Calculated properties

Calculations on aqueous Br⁻ association ([Cd(H2O)7]²⁺ + Br⁻ = [CdBr(H2O)5]⁺ + 2 H2O) with r2SCAN-D4/SMD//B3LYP-D4 with 12 explicit outer waters (remark: the same calculation in ωB97M-V/SMD missed its lab check; the method's mean absolute error on like measurements is 2.9 log units) yield a lg K for complex formation at 25 °C of 3.3.